monoclinic CaCoF5 (No. 12) by r²SCAN+U -> Vzz at the Ca nucleus 3.99 ×10²¹ V/m², EFG asymmetry parameter η at the Ca site 0.06, unsigned quadrupole coupling constant (QCC) of Ca 3.93 MHz, maximum calcium nuclear quadrupole resonance (NQR) frequency 0.843 MHz, Vzz at the Co nucleus 18.1 ×10²¹ V/m², EFG asymmetry parameter η at the Co site 0.03
tetragonal Y2Pd3GaSi4 (No. 115) by r²SCAN -> interband contribution to ε2 at 0.5 eV 53, interband contribution to ε2 at 0.75 eV 27, interband contribution to ε2 at 1 eV 19, interband contribution to ε2 at 1.25 eV 18, interband contribution to ε2 at 1.5 eV 16, interband contribution to ε2 at 2 eV 17
hexagonal YHg3 (No. 194) by r²SCAN -> bulk modulus K 70 GPa
triclinic C2H8Cl3CuN (No. 2) by r²SCAN+rVV10 -> net magnetic moment μ 0.03 μB/atom
monoclinic Na3Np2TiS6 (No. 12) by r²SCAN -> heat of formation -1.79 eV/atom
orthorhombic Y3Ag2Ga9 (No. 71) by r²SCAN -> partial DOS of Y 4d states at EF per eV and Y atom 0.85, partial DOS of Ag 4d states at EF per eV and Ag atom 0.091, partial DOS of Ga 4s states at EF per eV and Ga atom 0.068, partial DOS of Ga 4p states at EF per eV and Ga atom 0.23
hexagonal K2RuO3 (No. 176) by r²SCAN -> volume per atom 21.1 Å³ per atom
hexagonal Ti4GeSiC2 (No. 187) by r²SCAN -> Drude plasma energy ħΩ_p 4.39 eV, rms Fermi velocity ⟨v_F²⟩^(1/2) 4.96 ×10⁵ m/s, product of electrical resistivity ρ and carrier mean free path λ 14.1 ×10⁻¹⁶ Ω m², lowest plasma frequency ωp 3.32 eV, maximum plasma frequency 4.84 eV, product of resistivity and electron mean free path along the most favourable axis 12.1 ×10⁻¹⁶ Ω m²